Simulation summary

rev-vdW-DF2 gives the reaction CH3NCH* → CH3N* + CH* on Al-terminated NiAl(100) (remark: this method missed its lab check) an activation barrier from the adsorbed reactant of 1.22 eV. rev-vdW-DF2 gives the band of the bend of OH bonded to Si (mixed with the Si-O stretch of OH bonded to Si; motion of the slab's own bonds; 4 modes per cell) at the reacting site before the step O-H* + HfCp2Cl2 → O-Hf(C5H5)2Cl* + HCl on (101) surface of α-cristobalite SiO2 with 4.9 Q³ silanols/nm² (1.6 nm² cell) (remark: such values missed their lab check in r2SCAN+rVV10) a harmonic wavenumber (intensity-weighted mean) of 977 cm-1. r2SCAN+rVV10 gives ZrO2 in the centrosymmetric, antipolar orthorhombic Pbca structure (clamped to the polar phase's (011) plane at -2% biaxial strain, in its own lowest orientation) an effective coordination number of Zr of 6.8, a mean bond length of Zr of 2.136 Å, an effective coordination number of O of 3.4 and a mean bond length of O of 2.134 Å. RPBE predicts that diffusion of the pair of substitutional Ni and a vacancy on Si sites along the (131) twin boundary in C54 TiSi2 (with a the shortest axis and c the longest) (remark: not checked against measurements) has a segregation energy from the same defect in bulk TiSi2 (negative if bound) of -1.81 eV. r2SCAN+rVV10 predicts that hexafluorobutadiene adsorbed on chlorinated rutile TiO2(110), with 2.6 terminal Cl and 2.6 bridging Cl per nm² (coverage 0.87 per nm², intact) has a deformation energy of the surface of 0.10 eV, a deformation energy of the adsorbate of 0.07 eV, an interaction energy of the deformed adsorbate and surface of -1.25 eV and a nonlocal dispersion term of the adsorption energy of -0.54 eV. optB88-vdW//rev-vdW-DF2 gives AlI3* → AlI2* + I* on Al3Ti(110), Al-terminated, 3.6 N(CH3)2 nm⁻² precoverage (1.4 nm² cell) (remark: the same calculation in rev-vdW-DF2 missed its lab check on clean surfaces' barriers; the barrier may be too high, as the path starts above the reactants' lowest state; the saddle has no imaginary mode on a rigid slab; the layer rearranges into a higher form than its reference, and a lower one may exist) an energy of the transition state relative to the gas-phase reactant of -0.45 eV and an energy of the transition state less that on the clean surface, both relative to the gas of 1.92 eV. DD-r2SCAN gives the V_O-N_O complex in monoclinic HfO2 (on the O site with 3 Hf neighbours at a mean 2.08 Å and the O site with 3 Hf neighbours at a mean 2.08 Å, net spin 0 μB at charge +3 and 1 μB at charge +2, in a metastable form at charge +2) (remark: one charge is never the lowest (negative U)) a mass-weighted displacement ΔQ between the charge states (+3/+2) of 3.63 amu^½ Å and a largest displacement of an atom between the charge states (+3/+2) of 0.22 Å. r2SCAN predicts that an O atom (bonded to 3 In; 2.33 Å from the defect) at an O vacancy (charge +2; the missing O was bonded to 3 In and 1 Ga; nearest metals In at 2.4 Å, Ga at 2.5 Å, In at 2.5 Å, In at 2.6 Å and Ga at 3.3 Å) in amorphous In-Ga oxide (In:Ga = 2:1) (remark: not checked against measurements; a learned potential made the glass; includes a lasting rearrangement of the glass; without the cell's charged background, about 0.2 eV higher per unit of positive charge; with the core hole its sign may differ) has an initial-state O 1s binding-energy shift (relative to its element's mean in the defect-free film) of -0.38 eV and an initial-state O 1s binding-energy shift (relative to the same atom without the defect) of 0.45 eV. harmonic transition-state theory on rev-vdW-DF2 predicts that the reaction Ru(C2H5)Cp(CO)2* → Ru(CH3CH)Cp(CO)2* + H* on Ru(0001) precovered with 10.1 O per nm² (1.59 nm² cell) (remark: this method missed its lab check on clean surfaces' barriers; the barrier may be too high, as the path starts above the reactants' lowest state; may be too fast, as any rise to the separated fragments isn't counted) has a log10 of the forward rate constant in s⁻¹ (200 °C) of 0.5, a log10 of the forward rate constant in s⁻¹ (300 °C) of 2.6 and a log10 of the forward rate constant in s⁻¹ (400 °C) of 4.1. TASK predicts that an S vacancy with added H near the interface of amorphous HfO2 on monolayer WS2 (1.5 Å into the monolayer WS2 from interface 1) (remark: one site in one model; one charge is only metastable; the passivant doesn't stay bonded at the defect; its depth differs with its charge; the same calculation in HSE06 missed its lab check) has a transition level above valence band of monolayer WS2 (0/-1) of 1.86 eV and a transition level above valence band of monolayer WS2 (-1/-2) of 2.09 eV. harmonic transition-state theory on RPBE//rev-vdW-DF2 predicts that Si3H8(a) → SiH3SiHSiH3(a) + H(a) on Si-terminated NbSi2(10-12) predosed to a coverage of 5.2 I atoms/nm² (1.53 nm² cell) (remark: an adsorbed state may be short-lived; the layer rearranges into a higher form than its reference, and a lower one may exist; the reactant is unbound in this method, so this means little) has a log10 of the forward rate constant in s⁻¹ (200 °C) of 3.9, a log10 of the forward rate constant in s⁻¹ (300 °C) of 5.2 and a log10 of the forward rate constant in s⁻¹ (400 °C) of 6.1. HSE06 predicts that Ca on Y's site in cubic Y2O3 in Ia-3 (on the Y site with 6 O neighbours at a mean 2.28 Å, net spin 2 μB at charge +1 and 1 μB at charge 0) (remark: the same atoms are lower as another defect; such values missed their lab check) has an effective phonon energy (charge +1, along the +1/0 configuration coordinate) of 29 meV, a relaxation energy (charge 0, from the geometry of charge +1) of 1.19 eV, a Huang Rhys factor (charge 0, from the geometry of charge +1) of 29 and an effective phonon energy (charge 0, along the +1/0 configuration coordinate) of 35 meV. PW6B95-D3(BJ)//ωB97X-D3(BJ) gives an intermediate of the gas-phase addition Ta((CH3)3CN)(N(CH3)2)3 + SiH2Cl2 → Ta(SiH2ClNC(CH3)3)(N(CH3)2)3Cl (singlet, with both the old and the new bonds) (remark: not checked against measurements) an enthalpy at 298 K relative to the separated reactants of -16.9 kJ/mol. RPBE//rev-vdW-DF2 predicts that dissociation of adsorbed N2 into 2 adsorbed N atoms on Rh(100) (remark: not checked against measurements) has a reaction energy (each species adsorbed separately) of -0.34 eV. PBEsol (partly with r2SCAN force constants) + T-matrix and Boltzmann transport predicts that the Ni_i defect in α-Al2O3 in R-3c, rhombohedral (neutral, 1e20 defects/cm³) (remark: the same calculation in r2SCAN missed its lab check) has a mean phonon-defect scattering rate (2 THz) of 190 ns⁻¹, a mean phonon-defect scattering rate (3 THz) of 17 ns⁻¹, a mean phonon-defect scattering rate (4 THz) of 180 ns⁻¹, a mean phonon-defect scattering rate (6 THz) of 140 ns⁻¹, a mean phonon-defect scattering rate (8 THz) of 140 ns⁻¹ and a mean phonon-defect scattering rate (12 THz) of 170 ns⁻¹. r2SCAN predicts that Nb on W's site next to a vacancy of W in 2H-WS2 in P63/mmc (2H polytype, at the measured lattice, charge -1, atom: S with 1 W at 2.36 Å and 1 Nb at 2.40 Å, 2.4 Å from the defect) has a Bader charge of S (ground state) of -0.66 e and a change in the Bader charge of S (from the perfect crystal) of 0.02 e. r2SCAN gives an In atom (bonded to 6 O; 2.69 Å from the defect) at interstitial H (charge +1; as a hydroxyl; nearest metals Ga at 2.6 Å, In at 2.7 Å, In at 2.7 Å, Ga at 3.0 Å and Zn at 3.4 Å) in InGaZnO4 with an amorphous structure (remark: not checked against measurements; a learned potential made the glass; includes a lasting rearrangement of the glass; without the cell's charged background, about 0.2 eV higher per unit of positive charge; with the core hole its sign may differ) an initial-state In 1s binding-energy shift (relative to its element's mean in the defect-free film) of -0.11 eV and an initial-state In 1s binding-energy shift (relative to the same atom without the defect) of 0.04 eV. ωB97M-V/C-PCM//B3LYP-D4 gives the aqueous-phase reaction of OH⁻ with SiF3-Si(SiH3)3 (Si cluster model) that breaks the Si-Si bond (3 further explicit waters, etchant at 1 mol/L, associative path) (remark: this method missed its lab check; the change with temperature is unreliable) a log10 of the Eyring rate per bond in s⁻¹ (80 °C, 1 mol/L of etchant) of 6.0. r2SCAN gives a Zn atom (bonded to 5 O at 2.02 to 2.21 Å) in amorphous In-Ga-Zn oxide (In:Ga:Zn = 3:2:1) (defect-free, quenched sample 5) (remark: such values missed their lab check; a learned potential made the glass) a quadrupole coupling C_Q of ⁶⁷Zn of 20.2 MHz and a field-gradient asymmetry η of 0.45. r2SCAN on r2SCAN+rVV10 geometries gives an N atom (in C6H18HfN3; bonded to 2 C and Hf; one of 2 alike) of the adsorbed product of the step Hf(NMe2)4 → Hf(NMe2)3* + NMe2* on O(2×1)/W(110) with threefold-hollow adsorption at θ_O = 0.5 (coverage 0.88 per nm²) (remark: the product may have lower forms; the hole is probably overscreened in this small cell) a Bader charge of N (with the core hole, counting its charge) of -1.19 e and an adsorbate's gain of Bader electrons with the core hole (which overstates the charge transfer) of 0.50. r2SCAN+rVV10 gives the reaction N-H* + Co(iPr-amd)2 → N-Co(iPr-amd)* + HiPr-amd (first ligand exchange; iPr-amd = N,N'-diisopropylacetamidinato) on β-phase Si3N4(0001) with surface group densities of 6.0 nm⁻² (NH2) and 6.0 nm⁻² (NH) (1.50 nm² cell) (remark: not checked against measurements; a structure isn't fully relaxed) an adsorption energy before reaction (negative if bound) of -0.97 eV, a reaction energy (from the separated reactants to the separated products) of 0.45 eV, a reaction energy (from the separated reactants to the separated products, at the best site found) of 0.03 eV and a reaction energy (from the separated reactants to the adsorbed products, before desorption) of -0.57 eV. HSE06 gives the P_Si-La_Hf complex in HfSiO4 in I41/amd, tetragonal (charge +1, spin 1/2, about C2v symmetry, nucleus: O with 1 Si at 1.62 Å, 1 Hf at 2.20 Å and 1 La at 2.29 Å, 2.64 Å from the atom with the most spin, mean of 2 alike) a principal ¹⁷O hyperfine value (smallest in size) of 9.22 MHz, a principal ¹⁷O hyperfine value (middle in size) of 9.46 MHz, a principal ¹⁷O hyperfine value (largest in size) of -73.0 MHz and a core-polarization part of the isotropic ¹⁷O hyperfine coupling of 23.4 MHz. HSE06 gives an O vacancy with 2 N in place of 2 O beside it near the interface of orthorhombic Hf0.5Zr0.5O2(100) on amorphous SiO2 (0.3 Å into the orthorhombic Hf0.5Zr0.5O2 from interface 1) (remark: one site in one model; the defect moves or rebonds away from this site; includes a wider rearrangement of the stack; this method missed its lab check) a transition level above valence band of orthorhombic Hf0.5Zr0.5O2 (+5/+3) of 1.70 eV, a transition level above valence band of orthorhombic Hf0.5Zr0.5O2 (+3/0) of 1.84 eV and a transition level above valence band of orthorhombic Hf0.5Zr0.5O2 (0/-2) of 5.25 eV. r2SCAN gives Co occupying Ru sites at the coincidence-lattice interface of RuAl(110) against Ta-terminated TaN(0001) (WC structure) (one solute atom per 1.51 nm², matched at 6:10 surface cells, rotated by 24.7°, TaN strained by 1.6% and -0.5%) (remark: this method missed its lab check; an idealized interface, with no sites tried inside the TaN; its electronic state is unsure; the host has moments that may be an artifact; the conductor would break within itself first) a Rice-Wang change in the work of separation per solute atom (negative if embrittling) (solute on the RuAl fracture surface) of -0.27 eV and a change in the work of separation per area (solute on the RuAl fracture surface) of -0.03 J/m².